Simulation summary

YScIn2Te4 [P2/m] by r²SCAN+rVV10 => per-atom electron population of the occupied Te(5s) states 1.7, centre of gravity of the occupied Te 5s states with respect to the Fermi energy -11.96 eV, per-atom electron population of the occupied Te(5p) states 4.6, centre of gravity of the occupied Te 5p states with respect to the Fermi energy -3.51 eV
AgSbOSe [P21] by r2SCAN meta-GGA => per-atom electron population of the occupied Ag(4d) states 9.8, barycentre of the filled part of the Ag 4d band referenced to the valence band edge Ev -3.70 eV, per-atom electron population of the occupied Sb(5s) states 1.7, barycentre of the filled part of the Sb 5s band referenced to the valence band edge Ev -7.80 eV, per-atom electron population of the occupied Sb(5p) states 1.7, barycentre of the filled part of the Sb 5p band referenced to the valence band edge Ev -4.16 eV